DFT results

wurtzite GaN [P63mc], Sc on Ga's site next to interstitial F, charge 0, spin 1/2, about Cs symmetry
functional: DD-PBE0 on HSE06 geometries
remark: this charge is never the stable one
net spin magnetization summed over all F sites: 0.08 electrons
net spin magnetization summed over all Ga sites: -0.01 electrons
net spin magnetization summed over all N sites: 0.93 electrons
net spin magnetization summed over all Sc sites: 0.00 electrons

monoclinic zirconium(IV) oxide, defect pair of F at an interstitial site and O-site F (Fᵢ–F_O), charge +1, spin 1/2, on the O site with 3 Zr at a mean 2.09 Å, about C1 symmetry
functional: r²SCAN on HSE06 geometries
net spin magnetization summed over all F sites: 0.14 electrons
net spin magnetization summed over all O sites: 0.90 electrons
net spin magnetization summed over all Zr sites: -0.03 electrons

tetragonal strontium titanium trioxide, defect pair of Ti-site Mg and O-site F (MgTi–FO), charge 0, spin 1/2, on the O site with 4 Sr and 2 Ti at a mean 2.49 Å, about C1 symmetry
functional: DD-PBE0 on HSE06 geometries
remark: this charge is never the stable one; some of the distortion may be the host's own
net spin magnetization summed over all F sites: 0.00 electrons
net spin magnetization summed over all Mg sites: 0.00 electrons
net spin magnetization summed over all O sites: 1.07 electrons
net spin magnetization summed over all Sr sites: -0.01 electrons
net spin magnetization summed over all Ti sites: -0.05 electrons

monoclinic HfO2 [P21/c], Ti on Hf's site next to interstitial F, charge -2, spin 1/2, about C1 symmetry
functional: r²SCAN on HSE06 geometries
net spin magnetization summed over all F sites: 0.00 electrons
net spin magnetization summed over all Hf sites: 0.03 electrons
net spin magnetization summed over all O sites: 0.08 electrons
net spin magnetization summed over all Ti sites: 0.88 electrons

zirconium(IV) silicate (ZrSiO₄) [I4₁/amd], defect pair of H at an interstitial site and O-site F (Hᵢ–F_O), charge -1, spin 1/2, about C1 symmetry
functional: HSE06 hybrid DFT
net spin magnetization summed over all F sites: 0.02 electrons
net spin magnetization summed over all H sites: 0.05 electrons
net spin magnetization summed over all O sites: 0.17 electrons
net spin magnetization summed over all Si sites: 0.03 electrons
net spin magnetization summed over all Zr sites: 0.73 electrons

alpha-quartz germanium(IV) oxide, defect pair of H at an interstitial site and O-site F (Hᵢ–F_O), charge +1, spin 1/2, about C1 symmetry
functional: HSE06 hybrid DFT
remark: this charge is never the stable one
net spin magnetization summed over all F sites: 0.00 electrons
net spin magnetization summed over all Ge sites: 0.50 electrons
net spin magnetization summed over all H sites: 0.01 electrons
net spin magnetization summed over all O sites: 0.49 electrons

beta-gallium sesquioxide [C2/m], defect pair of Ga-site Li and O-site F (LiGa–FO), charge +2, spin 3/2, on the Ga site with 4 O at a mean 1.84 Å and the O site with 4 Ga at a mean 2.01 Å, about Cs symmetry
functional: r²SCAN on HSE06 geometries
remark: the ground state is unsure
net spin magnetization summed over all F sites: 0.00 electrons
net spin magnetization summed over all Ga sites: -0.06 electrons
net spin magnetization summed over all Li sites: -0.01 electrons
net spin magnetization summed over all O sites: 3.07 electrons

rock salt magnesium monoxide, defect pair of Mg-site Ti and O-site F (TiMg–FO), charge 0, spin 3/2, about Cs symmetry
functional: r²SCAN on HSE06 geometries
net spin magnetization summed over all F sites: 0.12 electrons
net spin magnetization summed over all Mg sites: 0.32 electrons
net spin magnetization summed over all O sites: 0.42 electrons
net spin magnetization summed over all Ti sites: 2.14 electrons